Calculated properties

According to r2SCAN meta-GGA, Sm3Mg2In (space group P-3m1) (remark: 4f levels left out) has a calculated band gap of 0.00 eV. At the Boltzmann equation in r²SCAN+U level, nickel orthosilicate spinel (remark: without scattering by spins) shows a ratio of maximum to minimum directional lattice thermal conductivity at 300 K from the Boltzmann transport equation with r2SCAN+U of 1.00, a lowest directional κL at 300 K (r²SCAN+U) of 28.5 W/m·K and a Tr(κph)/3 at 300 K from the phonon Boltzmann equation at the r2SCAN+U level of 28.49 W/m·K.